- WSi2 in I4/mmm, Na migration by the vacancy mechanism, on Si's site, paired with a vacancy of Si: DFT-r2SCAN Bader charge of Na (in the lowest state) 0.74 e, magnetic moment of Na (in the lowest state) 0.0 μB, relaxation volume (in the lowest state) 4.5 Å³, shortest Na-Si distance (in the lowest state) 2.58 Å, shortest Na-W distance (in the lowest state) 2.62 Å